Formula & Space group & Method & Remark & Calculated energy band gap [eV] \\
\hline
Mo2CrWMn2Al2 & P-4m2 & mBEEF & doubtful & 0.00 \\